Calculated properties

formula  case  theory  remark  result
polar Pca2_1 Hf0.5Zr0.5O2(111) slab between the (0001) faces of two ruthenium electrodes shorted together  6 cation planes thick, ordered alloy, hcp Ru strained to fit the film, abrupt single-domain model, polarization counted from cubic fluorite, with 1/4 O added for each outermost cation at its top interface, polarized away from the top interface  PBEsol on r²SCAN+rVV10 geometries  the same calculation in HSE06 missed its lab check  n-type SBH (polarization away from the interface) 1.64 eV; electron barrier Φe at the interface with positive bound polarization charge 1.74 eV; φBp at the interface where P points from the electrode into the film 2.36 eV; hole injection barrier at the electrode to which the polarization points 2.27 eV
polar Pca2_1 Hf0.5Zr0.5O2(001) slab between the (110) faces of two molybdenum electrodes shorted together  8 cation planes thick, ordered alloy, bcc Mo strained to fit the film, abrupt single-domain model, polarization counted from cubic fluorite, with Y in place of all the outermost cations and 1/2 O removed for each outermost cation at its top interface, polarized away from the top interface  PBEsol on r²SCAN+rVV10 geometries  the same calculation in HSE06 missed its lab check  n-type SBH (polarization away from the interface) 2.69 eV; electron barrier Φe at the interface with positive bound polarization charge 1.12 eV; φBp at the interface where P points from the electrode into the film 1.32 eV; hole injection barrier at the electrode to which the polarization points 2.89 eV
monoclinic P21/c Hf0.5Zr0.5O2 (001) film sandwiched between short-circuited W(110) electrodes  8 cation planes thick, ordered alloy, clamped to the polar phase's lattice, twofold axis a along the polar phase's long axis, bcc W strained to fit the film, abrupt single-domain model  TASK on r²SCAN+rVV10 geometries  the same calculation in HSE06 missed its lab check  interfacial EC − EF (top and bottom average) 1.44 eV; ΦBp (mean of top and bottom interfaces) 3.67 eV
a shorted capacitor of tetragonal (P4mm) PbTiO3 (001) between RuO2-ended SrRuO3(001) electrodes  17 cation planes thick, ending in PbO, cubic perovskite SrRuO3 strained to fit the film, abrupt single-domain model, with Ba in place of all the outermost cations at its top interface, polarized away from the top interface  LDA on r²SCAN+rVV10 geometries  the same calculation in HSE06 missed its lab check; sensitive to spin; a band edge is near the Fermi level in r2SCAN+rVV10, so carriers may spill into the film  n-type SBH (polarization away from the interface) 1.19 eV; electron barrier Φe at the interface with positive bound polarization charge -0.11 eV; φBp at the interface where P points from the electrode into the film 0.37 eV; hole injection barrier at the electrode to which the polarization points 1.67 eV
short-circuited metal-ferroelectric-metal capacitor of P4mm BaTiO3(001) with RuO2-terminated SrRuO3(001) as the metal  17 cation planes thick, ending in BaO, cubic perovskite SrRuO3 strained to fit the film, abrupt single-domain model, with Pb in place of all the outermost cations at its top interface, polarized away from the top interface  PBEsol on r²SCAN+rVV10 geometries  the same calculation in HSE06 missed its lab check; a band edge is near the Fermi level in r2SCAN+rVV10, so carriers may spill into the film  n-type SBH (polarization away from the interface) 0.65 eV; electron barrier Φe at the interface with positive bound polarization charge 0.04 eV; φBp at the interface where P points from the electrode into the film 1.15 eV; hole injection barrier at the electrode to which the polarization points 1.77 eV
short-circuited metal-insulator-metal stack (metal: Al(111), insulator: wurtzite Al0.67Sc0.33N(0001))  10 cation planes thick, ordered alloy with zigzag chains of the rarer cation, fcc Al strained to fit the film, abrupt single-domain model  PBEsol on r²SCAN+rVV10 geometries  the same calculation in HSE06 missed its lab check; an electrode reconstructed  n-type SBH (polarization away from the interface) 0.72 eV; electron barrier Φe at the interface with positive bound polarization charge 0.85 eV; φBp at the interface where P points from the electrode into the film 2.13 eV; hole injection barrier at the electrode to which the polarization points 2.00 eV